DFT-HSE06 gives the point defect P_O (site 4 of 5) in Bi₂Se₃O₁₀ in C2/c (1 of 20 replaced) a calculated maximum gap around the Fermi energy of 2.312 eV, a calculated E_gap (HOMO-LUMO) of 2.312 eV, a total spin moment per cell of 1 μ_B and a maximum site-projected spin moment of 0.481 μ_B. DFT-HSE06 predicts that an InHBr(110) slab in C2/m (12.7 Å thick film) (remark: doubtful: the cells may differ in a second way, such as a distortion that only some of them made, so their differences needn't come from the stated change) has a calculated smallest valence-to-conduction band gap at the same k-point of 3.057 eV. DFT (LDA) predicts that a MgAgF₄(001) slab in P2₁/c (13.5 Å thick film) has a DOS near E_F (about ±0.2 eV) of 0.608 states/eV per atom. DFT-r2SCAN predicts that ScPO₃ in R3m has a C44 of 22.73 GPa, a Poisson's ratio (Voigt–Reuss–Hill average) of 0.372, a longitudinal sound velocity v_l (polycrystalline) of 6.731 km/s, a polycrystalline transverse sound velocity of 3.038 km/s and a θ_D^el of 420.6 K. v2-sregTM gives the neutral point defect v_Ca in Ca₃AuAl₃Ge₂ in P31m (27-atom supercell) a DOS near E_F (about ±0.4 eV) of 0.296 states/eV per atom. DFT-HSE06 predicts that a LaOH(112̄0) slab in R3̄m (6.0 Å thick film) has an ionization energy of 4.36 eV. DFT-PBEsol predicts that WNi₄ in C2/m has a compression modulus of 230 GPa. DFT-r2SCAN predicts that the (110) surface of Ti3Ru in Fm-3m (4.4 Å film) has a total magnetic moment per atom of 0.74 μB/atom. DFT-r2SCAN predicts that an In₆PSb₅(100) slab in C2 (6.8 Å thick film) has an ionization energy of 4.94 eV. DFT (LDA) predicts that a sheet of Hf2TaSSe5 in Cm (2 layers) has a work function φ of 5.24 eV. BEEF-vdW predicts that Hf₄RhPd in Cmmm has a DOS near E_F (about ±0.2 eV) of 0.635 states/eV per atom. DFT-r2SCAN predicts that the (100) surface of Ti2Co2Cu in P4/mbm (10.0 Å film) has a ⟨d_NN⟩ of 2.429 Å, an extent of the slab's atomic coordinates along the surface normal of 8.666 Å and a shortest interatomic contact of 2.331 Å.